Calculations on orthorhombic NbRuGe [Pnma, No. 62] with r2SCAN yield a real part ε$_1$ of the complex permittivity for 633 nm light of 7.0 and an optical dielectric constant (imaginary part, 633 nm) of 27.
With r2SCAN, we obtain for Rb2Ti2O5 [C2/m] an average Bader charge of Rb of 0.86 e, an average Bader charge of Ti of 2.24 e and an average Bader charge of O of -1.24 e.